Computed values

Task: estimate the GGA-PBE result for the (100) surface of BaSrCuO₃ in Pmmn (7.4-Å-thick slab).
Answer: average nearest-neighbor distance 2.110 angstrom, slab thickness d between the centres of the outermost atoms 6.014 angstrom and minimum interatomic distance 1.921 angstrom

Q: What does GGA-PBE give for the (001) surface of rocksalt potassium fluoride (10.8-Å-thick slab)?
A: The average nearest-neighbor distance is 2.688 angstrom, the slab thickness d between the centres of the outermost atoms is 8.131 angstrom and the minimum interatomic distance is 2.684 angstrom.

Task: estimate the GGA-PBEsol result for the (001) surface of B1 indium(III) nitride (18.6-Å-thick slab).
Answer: average nearest-neighbor distance 2.315 angstrom, slab thickness d between the centres of the outermost atoms 16.25 angstrom and minimum interatomic distance 2.302 angstrom

Task: estimate the r²SCAN result for the (100) surface of CoPdNiSi₆ in Imm2 (7.7-Å-thick slab).
Answer: average nearest-neighbor distance 2.328 angstrom, slab thickness d between the centres of the outermost atoms 6.025 angstrom and minimum interatomic distance 2.265 angstrom

Q: What does GGA-PBE give for the (112̄0) surface of ordered Mg₀.₅Cd₀.₅Te in R3m (4.6-Å-thick slab)?
A: The average nearest-neighbor distance is 2.755 angstrom, the slab thickness d between the centres of the outermost atoms is 2.839 angstrom and the minimum interatomic distance is 2.738 angstrom.

Task: estimate the GGA-PBE result for the (11-20) surface of Ga3Al2Sb5 in R3m (4.4 Å film).
Answer: average nearest-neighbor distance 2.645 angstrom, slab thickness d between the centres of the outermost atoms 2.806 angstrom and minimum interatomic distance 2.642 angstrom

Task: estimate the LDA result for the (101̄0) surface of tungsten mononitride in P6₃mc (5.0-Å-thick slab) (remark: doubtful).
Answer: average nearest-neighbor distance 1.882 angstrom and minimum interatomic distance 1.882 angstrom

Task: estimate the rVV10 result for a 2D form of ordered Ge₀.₅Si₀.₅CrSe₃ in R3 (2 layers thick).
Answer: average nearest-neighbor distance 2.411 angstrom, thickness t measured between outermost atomic centres 9.809 angstrom and average interlayer distance d 6.522 angstrom

Q: What does GGA-PBE give for the (100) surface of YIrCoSi₂ in I4̄m2 (9.9-Å-thick slab)?
A: The average nearest-neighbor distance is 2.453 angstrom, the slab thickness d between the centres of the outermost atoms is 8.264 angstrom and the minimum interatomic distance is 2.273 angstrom.

Q: What does GGA-PBEsol give for the (010) surface of Ga₃NPAs in Cm (5.5-Å-thick slab)?
A: The average nearest-neighbor distance is 2.076 angstrom, the slab thickness d between the centres of the outermost atoms is 4.455 angstrom and the minimum interatomic distance is 1.861 angstrom.

Task: estimate the PBE+D3(BJ) result for a 2D form of NbWS₂Se₂ in Cm (1 monolayer).
Answer: average nearest-neighbor distance 2.474 angstrom, thickness t measured between outermost atomic centres 3.411 angstrom, a-axis length 3.298 angstrom and cell length b 5.721 angstrom

Task: estimate the r²SCAN result for the (100) surface of orthorhombic ruthenium diboride (7.1-Å-thick slab).
Answer: average nearest-neighbor distance 1.883 angstrom, slab thickness d between the centres of the outermost atoms 5.575 angstrom and minimum interatomic distance 1.713 angstrom

Q: What does GGA-PBEsol give for the (112̄0) surface of GaAl₂As₂Sb in P3m1 (8.3-Å-thick slab)?
A: The average nearest-neighbor distance is 2.481 angstrom, the slab thickness d between the centres of the outermost atoms is 7.262 angstrom and the minimum interatomic distance is 2.436 angstrom.

Task: estimate the rev-vdW-DF2 result for a 2D form of B₂CSe in R3m (2 layers thick).
Answer: average nearest-neighbor distance 1.745 angstrom, thickness t measured between outermost atomic centres 8.750 angstrom and average interlayer distance d 5.931 angstrom

Task: estimate the GGA-PBE result for the (11-20) surface of Li2ZnSi3 in P3m1 (4.1 Å film).
Answer: average nearest-neighbor distance 2.436 angstrom, slab thickness d between the centres of the outermost atoms 2.736 angstrom and minimum interatomic distance 2.329 angstrom

Q: What does GGA-PBEsol give for the (100) surface of La3Ni2B2N3 in I4/mmm (7.4 Å film)?
A: The average nearest-neighbor distance is 1.951 angstrom, the slab thickness d between the centres of the outermost atoms is 5.739 angstrom and the minimum interatomic distance is 1.388 angstrom.

Task: estimate the GGA-PBE result for the (112̄0) surface of Fe₅Ni in R3̄m (3.9-Å-thick slab).
Answer: average nearest-neighbor distance 2.343 angstrom, slab thickness d between the centres of the outermost atoms 2.130 angstrom and minimum interatomic distance 2.334 angstrom

Q: What does GGA-PBEsol give for the (101̄0) surface of silver(I) chloride in P6₃mc (10.9-Å-thick slab)?
A: The average nearest-neighbor distance is 2.491 angstrom, the slab thickness d between the centres of the outermost atoms is 8.284 angstrom and the minimum interatomic distance is 2.452 angstrom.

Q: What does GGA-PBE give for a thin film exposing the (110) face of TaV₄ (roughly 8 Å in thickness, a {321} face of the cubic parent, outermost vanadium substituted with niobium)?
A: The average nearest-neighbor distance is 2.537 angstrom and the thickness t measured between outermost atomic centres is 7.252 angstrom.

Task: estimate the GGA-PBEsol result for the (110) surface of C54 titanium disilicide (8.2-Å-thick slab).
Answer: average nearest-neighbor distance 2.496 angstrom, slab thickness d between the centres of the outermost atoms 7.042 angstrom and minimum interatomic distance 2.475 angstrom

Task: estimate the GGA-PBE result for the (110) surface of α′-CoFe (10.0-Å-thick slab).
Answer: average nearest-neighbor distance 2.424 angstrom, slab thickness d between the centres of the outermost atoms 8.088 angstrom and minimum interatomic distance 2.362 angstrom

Q: What does GGA-PBE give for the (110) surface of caesium hexafluorogermanate in Fm3̄m (9.7-Å-thick slab)?
A: The average nearest-neighbor distance is 2.132 angstrom, the slab thickness d between the centres of the outermost atoms is 8.883 angstrom and the minimum interatomic distance is 1.823 angstrom.

Task: estimate the GGA-PBEsol result for the (110) surface of Hf₂Pd in I4/mmm (4.6-Å-thick slab).
Answer: average nearest-neighbor distance 2.679 angstrom, slab thickness d between the centres of the outermost atoms 2.200 angstrom and minimum interatomic distance 2.679 angstrom

Q: What does GGA-PBEsol give for the (010) surface of CoAg₂Cu in C2/m (4.0-Å-thick slab)?
A: The average nearest-neighbor distance is 2.505 angstrom, the slab thickness d between the centres of the outermost atoms is 2.781 angstrom and the minimum interatomic distance is 2.076 angstrom.